DFT results

hafnon (hafnium(IV) silicate), substitutional vanadium impurity at the Si site | DFT (r2SCAN) | unpaired-spin count for q = +1: 0.0 | unpaired-spin count for q = 0: 1 | unpaired-spin count for q = -1: 2 | unpaired-spin count for q = -2: 3 | on-site magnetic moment of V in the 0 charge state, integrated over the PAW sphere: 0.91 μ_B | on-site magnetic moment of V in the -1 charge state, integrated over the PAW sphere: 1.74 μ_B
a shorted capacitor of tetragonal (P42/nmc) Hf0.5Zr0.5O2 (100) between Ta-ended TaN(111) electrodes, 8 cation planes thick, ordered alloy, clamped to the polar phase's lattice, pseudocubic indices, fourfold axis in the plane along the polar phase's long axis, rock-salt TaN strained to fit the film, abrupt single-domain model | PBEsol with a finer k-mesh on r2SCAN+rVV10 geometries (remark: the same calculation in HSE06 missed its lab check; some inner layers became distorted; an electrode reconstructed; rough, as the potential in the film isn't linear) | average electron Schottky barrier of the top and bottom interfaces: 0.40 eV | mean Schottky barrier for holes at the two interfaces: 3.72 eV
4H-carborundum (P63mc), B_C–Mg_Si complex, on the hexagonal site of C and the hexagonal site of Si, net spin 0 μB at charge +3 and 1 μB at charge +2, in a metastable form at charge +2 | HISS (remark: it has rearranged away from the named sites; the same atoms are lower as another defect; one charge is never the lowest (negative U); from an extrapolated curve; such barriers missed their lab check, and real ones can be far lower) | ΔE_b for electron capture, q = +3 (classical, from potential energy curves along the configuration coordinate): 1.24 eV
fluorinated monoclinic ZrO2(-111), with 18.0 F per nm², reaction Zr(SCH3)3* + F* + CH3SH(g) → Zr(SCH3)4* + HF(g) at a top Zr atom (originally bonded to 6 F; already out on the surface, 6.4 Å from its lattice site), in a rebuilt form of the surface, 1.33 nm² cell | rev-vdW-DF2//r2SCAN+rVV10 (remark: not checked against measurements; a state may be metastable; includes a rearrangement of the surface; the surface has many rebuilt forms, and lower ones may exist; the surface is metastable, as it has a lower form) | reaction energy of the ligand uptake step: 0.74 eV
beta-Si3N4 (P63/m), Pd on Si's site, charge 0, spin 1, about C1 symmetry, nucleus: Si with 4 N at 1.68 to 1.74 Å, 3.07 Å from the atom with the most spin | PBEsol on HSE06 geometries (remark: the ground state is unsure) | ∫(ρ↑ − ρ↓) dV over the atom's Voronoi cell: 0.015 electrons
wurtzite aluminium nitride, Hf_Al–Li_Al complex, charge +1, spin 1, about Cs symmetry, nucleus: Al with 4 N at 1.87 to 1.89 Å, 1.89 Å from the atom with the most spin, mean of 2 alike, the higher in isotropic coupling's size of 2 such | PBEsol on HSE06 geometries (remark: the isotropic part lacks core polarization) | isotropic ²⁷Al HFCC: -11.3 MHz | ²⁷Al anisotropic hyperfine constant b (A∥ = a + 2b): 0.41 MHz
wurtzite ZnS doped with 8.33% Ca on the cation sites, stress-free, one quasi-random Zn44Ca4S48 cell | hybrid DFT (HSE06) (remark: not checked against measurements) | clamped static relative permittivity perpendicular to the c axis: 8.15 | ε_33^S (static): 8.92 | ordinary component of the high-frequency dielectric tensor, E ⊥ c: 4.94 | extraordinary component of the high-frequency dielectric tensor, E ∥ c: 5.03
nickel monogermanide (Pnma), MnP-type structure, axes b < a < c, in shear on (010) along [100], other stresses relaxed | RPBE (remark: the same calculation in r2SCAN missed its lab check) | ideal shear strength (ISS) taken as the first peak in true stress: 11.3 GPa
c-boron monoarsenide, V_As center, net spin 1 μB at charge 0 and 0 μB at charge -1 | hybrid DFT (HSE06) (remark: the same atoms are lower as another defect; the spin is unsure; may be a broken-symmetry spin state; such values missed their lab check) | Franck–Condon shift d_FC in charge state 0, from the geometry of charge state -1: 0.06 eV | Huang–Rhys factor in charge state 0, starting from the geometry of charge state -1: 2.3 | accepting-mode phonon energy ħΩ for charge state 0, along the 0/-1 configuration coordinate: 27 meV | Franck–Condon shift d_FC in charge state -1, from the geometry of charge state 0: 0.06 eV | Huang–Rhys factor in charge state -1, starting from the geometry of charge state 0: 2.2 | accepting-mode phonon energy ħΩ for charge state -1, along the 0/-1 configuration coordinate: 27 meV
H-covered Ru(0001) (θ = 1 ML, fcc sites), C atom (in C8H23N2Si; bonded to 2 H, N and C; C-N 1.50 Å, C-C 1.51 Å; one of 2 alike) of reacted SiH2(NEt2)2 (turned into C8H23N2Si (with H from the slab, on Ru)), coverage 0.63 per nm² | RPBE ΔSCF on r2SCAN+rVV10 geometries (remark: not checked against measurements; other products may be lower) | core-level C 1s binding-energy shift (relative to C bonded to 2 H, N and C in gaseous SiH2(NEt2)2, after adding the adsorbate-free surface's work function): 0.36 eV
WO(CH3)4···Al(CH3)2Cl product complex formed by gas-phase ligand exchange between WO(CH3)3Cl and Al(CH3)3, singlet | ωB97X-V | length of the extra oxygen-aluminum bond connecting the two reaction partners: 1.86 Å | Mayer bond order of the additional O–Al bond between the two reactants: 0.67 | total Hirshfeld charge of the reactant 1 fragment: 0.01 e
H/Ge(111) at a coverage of one H on every top-layer Ge atom, etch step Br2(g) → Br (on a further Ge) + Br (on a further Ge), with the surface's Ge-Ge and Ge-Ge parted, and Ge-H formed (the first reaction of Br2 near the Ge-Ge back bond of (*Ge)GeBr3), 1.25 nm² cell | HSE06-D3(BJ)//r2SCAN+rVV10 (remark: not checked against measurements) | E_ads of the reactant (negative if bound): -0.48 eV | energy change on forming the product from the separated reactants: -0.28 eV
the aqueous cleavage of the Si-C bond of Si(OH)2F-CH3 (a cluster model of a low-k organosilicate) by two HF, 3 further explicit waters, etchant at 1 mol/L, its parts already together, associative path | ωB97M-V/SMD//B3LYP-D4 (remark: this method missed its lab check; B3LYP-D4 and ωB97M-V disagree, so the saddle may be misplaced) | Δ‡G at 25 °C (greatest increase from the reactants or any preceding local minimum): 138.2 kJ/mol | log10(k_Eyring/s⁻¹) per bond at 25 °C with 1 mol/L pre-associated etchant: -11.4
Mg on the Ti site at the (131) twin boundary in C54 TiSi2, substituting for Ti 0.4 Å from the boundary plane, one solute atom per 0.73 nm², with a the shortest axis and c the longest | DFT (r2SCAN) (remark: not checked against measurements) | segregation energy relative to a substitutional site in bulk TiSi2 (negative = favorable segregation): -0.13 eV
the reaction Si2H6* → SiH3SiH2* + H* on Ni-terminated δ-Ni2Si(100) (axes b < a < c) precovered with 2.9 CH2CHCH2 per nm², 1.05 nm² cell | RPBE//rev-vdW-DF2 (remark: the layer rearranges into a higher form than its reference, and a lower one may exist; it may split as it lands) | reaction barrier measured from the adsorbed reactant: 0.02 eV
pristine hexagonal La2O3(0001), O atom (bonded to Mo, and to La of the surface; one of 2 alike) of intact adsorbed MoO2Cl2, coverage 0.83 per nm² | HSE06 ΔSCF on r2SCAN+rVV10 geometries (remark: not checked against measurements; a little less sure, as it converged slowly) | O 1s BE shift (reference: O attached to Mo in MoO2Cl2 vapor): -2.92 eV